r²SCAN run on hexagonal La(CO3)F [P-62m] finished: vibrational frequency with the highest IR intensity = 1466 1/cm, highest infrared intensity among the vibrational modes = 1923 km/mol, total IR intensity = 4486 km/mol, frequency of the highest polar LO mode = 1596 1/cm
r²SCAN run on orthorhombic TlEr2Cu3S5 [Cmcm] finished: vibrational frequency with the highest IR intensity = 210 1/cm, highest infrared intensity among the vibrational modes = 867 km/mol, total IR intensity = 3535 km/mol, frequency of the highest polar LO mode = 351 1/cm
r²SCAN run on orthorhombic Ga2Al2Sb2O9 [Pbam] finished: vibrational frequency with the highest IR intensity = 490 1/cm, highest infrared intensity among the vibrational modes = 2310 km/mol, total IR intensity = 12073 km/mol, frequency of the highest polar LO mode = 905 1/cm
r²SCAN+rVV10 and r²SCAN run on orthorhombic BaZnS2 [Pnma] finished: vibrational frequency with the highest IR intensity = 212 1/cm, highest infrared intensity among the vibrational modes = 344 km/mol, total IR intensity = 1455 km/mol, frequency of the highest polar LO mode = 388 1/cm
r²SCAN+U and HSE06 run on rhombohedral Bi2MgMnO6 [R3] finished: vibrational frequency with the highest IR intensity = 332 1/cm, highest infrared intensity among the vibrational modes = 1884 km/mol, total IR intensity = 10270 km/mol, frequency of the highest polar LO mode = 684 1/cm
r²SCAN+U run on rhombohedral TiNb3O6 [R-3] finished: vibrational frequency with the highest IR intensity = 622 1/cm, highest infrared intensity among the vibrational modes = 5608 km/mol, total IR intensity = 15581 km/mol, frequency of the highest polar LO mode = 752 1/cm
r²SCAN run on orthorhombic LaNbO4 [Cmc2_1] finished: vibrational frequency with the highest IR intensity = 44 1/cm, highest infrared intensity among the vibrational modes = 1814 km/mol, total IR intensity = 9834 km/mol, frequency of the highest polar LO mode = 838 1/cm
r²SCAN run on rhombohedral CaHfO3 [R-3] finished: vibrational frequency with the highest IR intensity = 301 1/cm, highest infrared intensity among the vibrational modes = 1705 km/mol, total IR intensity = 4246 km/mol, frequency of the highest polar LO mode = 686 1/cm
r²SCAN run on orthorhombic MgAl2S4 [Pnma] finished: vibrational frequency with the highest IR intensity = 302 1/cm, highest infrared intensity among the vibrational modes = 575 km/mol, total IR intensity = 3884 km/mol, frequency of the highest polar LO mode = 541 1/cm
r²SCAN run on alpha-SrGeO3 finished: vibrational frequency with the highest IR intensity = 815 1/cm, highest infrared intensity among the vibrational modes = 524 km/mol, total IR intensity = 2495 km/mol, frequency of the highest polar LO mode = 893 1/cm
r²SCAN run on β-OsP4 finished: vibrational frequency with the highest IR intensity = 253 1/cm, highest infrared intensity among the vibrational modes = 336 km/mol, total IR intensity = 1348 km/mol, frequency of the highest polar LO mode = 527 1/cm
r²SCAN run on SrB2O4 [Pbcn] finished: vibrational frequency with the highest IR intensity = 1411 1/cm, highest infrared intensity among the vibrational modes = 2466 km/mol, total IR intensity = 5781 km/mol, frequency of the highest polar LO mode = 1586 1/cm
r²SCAN run on monoclinic Lu2Mo3O12 [C2/c] finished: vibrational frequency with the highest IR intensity = 673 1/cm, highest infrared intensity among the vibrational modes = 3425 km/mol, total IR intensity = 15260 km/mol, frequency of the highest polar LO mode = 959 1/cm
r²SCAN+U and HSE06 run on Ni2CoO2(BO3) ludwigite finished: vibrational frequency with the highest IR intensity = 1226 1/cm, highest infrared intensity among the vibrational modes = 1644 km/mol, total IR intensity = 6324 km/mol, frequency of the highest polar LO mode = 1364 1/cm
r²SCAN and HSE06 run on SrVTeO6 [P312] finished: vibrational frequency with the highest IR intensity = 336 1/cm, highest infrared intensity among the vibrational modes = 2604 km/mol, total IR intensity = 6808 km/mol, frequency of the highest polar LO mode = 729 1/cm
r²SCAN+U and HSE06 run on CaTiW(PO4)3 [Cc] finished: vibrational frequency with the highest IR intensity = 926 1/cm, highest infrared intensity among the vibrational modes = 2344 km/mol, total IR intensity = 18627 km/mol, frequency of the highest polar LO mode = 1261 1/cm
r²SCAN and HSE06 run on orthorhombic Ca2Cu3O5 [Cmmm] finished: vibrational frequency with the highest IR intensity = 581 1/cm, highest infrared intensity among the vibrational modes = 1129 km/mol, total IR intensity = 5921 km/mol, frequency of the highest polar LO mode = 712 1/cm
r²SCAN+U and HSE06 run on tetragonal Mg2MoO4 [P4_122] finished: vibrational frequency with the highest IR intensity = 434 1/cm, highest infrared intensity among the vibrational modes = 994 km/mol, total IR intensity = 5261 km/mol, frequency of the highest polar LO mode = 754 1/cm
r²SCAN+U and HSE06 run on rhombohedral NiMnF6 [R-3] finished: vibrational frequency with the highest IR intensity = 591 1/cm, highest infrared intensity among the vibrational modes = 1475 km/mol, total IR intensity = 2812 km/mol, frequency of the highest polar LO mode = 719 1/cm
r²SCAN+rVV10 and r²SCAN run on rocksalt CsH [Fm-3m] finished: vibrational frequency with the highest IR intensity = 438 1/cm, highest infrared intensity among the vibrational modes = 3641 km/mol, total IR intensity = 3641 km/mol, frequency of the highest polar LO mode = 726 1/cm
r²SCAN+rVV10 and r²SCAN run on Sr2ZnAsP [Cmc21] finished: vibrational frequency with the highest IR intensity = 234 1/cm, highest infrared intensity among the vibrational modes = 361 km/mol, total IR intensity = 1846 km/mol, frequency of the highest polar LO mode = 278 1/cm
r²SCAN run on monoclinic ZnCr2O7 [P2_1] finished: vibrational frequency with the highest IR intensity = 778 1/cm, highest infrared intensity among the vibrational modes = 2057 km/mol, total IR intensity = 6292 km/mol, frequency of the highest polar LO mode = 1085 1/cm
r²SCAN run on rhombohedral CdZnSeS [R3m] finished: vibrational frequency with the highest IR intensity = 218 1/cm, highest infrared intensity among the vibrational modes = 359 km/mol, total IR intensity = 945 km/mol, frequency of the highest polar LO mode = 303 1/cm
r²SCAN+rVV10 and r²SCAN run on PbTe [P63/mmc] finished: vibrational frequency with the highest IR intensity = 2 1/cm, highest infrared intensity among the vibrational modes = 429 km/mol, total IR intensity = 818 km/mol, frequency of the highest polar LO mode = 122 1/cm [experiment: PbTe (NaCl type, Fm-3m): zone-centre LO phonon 114 cm⁻¹ (300 K)]
r²SCAN+rVV10 and r²SCAN run on RbPrTe4 [P4/nbm] finished: vibrational frequency with the highest IR intensity = 131 1/cm, highest infrared intensity among the vibrational modes = 368 km/mol, total IR intensity = 486 km/mol, frequency of the highest polar LO mode = 172 1/cm
r²SCAN run on monoclinic SrTeO3 [P2_1/c] finished: vibrational frequency with the highest IR intensity = 688 1/cm, highest infrared intensity among the vibrational modes = 524 km/mol, total IR intensity = 2567 km/mol, frequency of the highest polar LO mode = 795 1/cm
r²SCAN+rVV10 and r²SCAN run on GeAsP [P21] finished: vibrational frequency with the highest IR intensity = 343 1/cm, highest infrared intensity among the vibrational modes = 49.3 km/mol, total IR intensity = 203 km/mol, frequency of the highest polar LO mode = 375 1/cm
r²SCAN+rVV10 and r²SCAN run on tetragonal HgAl2Te4 [I-4] finished: vibrational frequency with the highest IR intensity = 319 1/cm, highest infrared intensity among the vibrational modes = 552 km/mol, total IR intensity = 1786 km/mol, frequency of the highest polar LO mode = 338 1/cm
r²SCAN run on tetragonal ErBi2O4Cl [P4/mmm] finished: vibrational frequency with the highest IR intensity = 277 1/cm, highest infrared intensity among the vibrational modes = 4020 km/mol, total IR intensity = 6679 km/mol, frequency of the highest polar LO mode = 558 1/cm
r²SCAN+U run on trigonal LaCoTeO6 [P312] finished: vibrational frequency with the highest IR intensity = 495 1/cm, highest infrared intensity among the vibrational modes = 2685 km/mol, total IR intensity = 6090 km/mol, frequency of the highest polar LO mode = 731 1/cm
r²SCAN+U and HSE06 run on α-Mn2SiO4 finished: vibrational frequency with the highest IR intensity = 861 1/cm, highest infrared intensity among the vibrational modes = 747 km/mol, total IR intensity = 4367 km/mol, frequency of the highest polar LO mode = 1027 1/cm
r²SCAN+U and HSE06 run on triclinic Sm2Co(SO4)2(TeO3)2 [P-1] finished: vibrational frequency with the highest IR intensity = 1165 1/cm, highest infrared intensity among the vibrational modes = 2292 km/mol, total IR intensity = 14328 km/mol, frequency of the highest polar LO mode = 1228 1/cm